Simulation summary

zinc-blende InSb (space group F-43m), interstitial C
functional: DD-RSH-CAM
remark: a lower state may be missing; a further charge may be stable; this method missed its lab check
highest thermodynamically stable charge state: 1 e
lowest thermodynamically stable charge state: 0.00 e

anatase titanium(IV) oxide, Bi_Ti defect
functional: HSE06
remark: this method missed its lab check
highest thermodynamically stable charge state: 1 e
lowest thermodynamically stable charge state: -1 e

orthorhombic ordered Hf₀.₅Zr₀.₅O₂ (space group Cmmm, #65), Taᵢ defect
functional: r2SCAN with HSE06 band edges
remark: a lower state may be missing; a further charge may be stable
highest thermodynamically stable charge state: 5 e

cubic Y2O3 (space group Ia-3), interstitial Ti
functional: r2SCAN with HSE06 band edges
remark: a lower state may be missing; a further charge may be stable
highest thermodynamically stable charge state: 4 e
lowest thermodynamically stable charge state: 1 e

rhombohedral ZnInGaO₄ (IGZO) (space group R3m, #160), Fe_Ga defect
functional: r2SCAN with HSE06 band edges
remark: this method missed its lab check
highest thermodynamically stable charge state: 1 e
lowest thermodynamically stable charge state: 0.00 e

ceria (ceric oxide) (space group Fm3̄m, #225), Sc_Ce defect
functional: DD-RSH-CAM
remark: a further charge may be stable; this method missed its lab check
highest thermodynamically stable charge state: 2 e
lowest thermodynamically stable charge state: -1 e

GaAl7N8 (space group Cm), C on Ga's site, an ordered alloy
functional: DD-RSH-CAM
remark: this method missed its lab check
highest thermodynamically stable charge state: 1 e
lowest thermodynamically stable charge state: -1 e

tetragonal barium metatitanate (space group P4mm, #99), Fe_Ti defect
functional: HSE06
remark: the perfect host is probably unstable at 0 K; a further charge may be stable; this method missed its lab check
highest thermodynamically stable charge state: 2 e
lowest thermodynamically stable charge state: -2 e

rutile GeO2 (space group P42/mnm), Mo on Ge's site
functional: HSE06
highest thermodynamically stable charge state: 2 e

wurtzite BeO (space group P63mc), Ge on Be's site
functional: r2SCAN with HSE06 band edges
remark: a further charge may be stable
highest thermodynamically stable charge state: 2 e
lowest thermodynamically stable charge state: -4 e

monoclinic ordered In₀.₁₂₅Al₀.₈₇₅N (space group Cm, #8), Mo_Al defect, an ordered alloy, on the 4b site with 4 N neighbours at a mean 1.90 Å
functional: DD-RSH-CAM
highest thermodynamically stable charge state: 3 e
lowest thermodynamically stable charge state: -1 e

magnesium aluminium oxide spinel, Li_Mg defect
functional: r2SCAN with HSE06 band edges
remark: a further charge may be stable; this method missed its lab check
highest thermodynamically stable charge state: 0.00 e
lowest thermodynamically stable charge state: -1 e